r2SCAN+rVV10 predicts that tetrakis(dimethylamido)hafnium adsorbed on a full inhibitor layer of tris(dimethylamino)(methyl)silane (bound by SiMe(NMe2)3 + H* → SiC5H15N2* + C2H7N; 1.4 per nm²) on amorphous SiO2 with 4.1 OH per nm² (1.45 nm² cell) (remark: one patch of a glass that a learned potential made; the slab has a lower form) has a closest H···O contact, H of the molecule to O of the surface of 2.28 Å, a vertical distance of the precursor's Hf above the undisturbed layer's highest heavy atom of 0.6 Å and a net Bader charge on the adsorbed molecule of 0.02 e.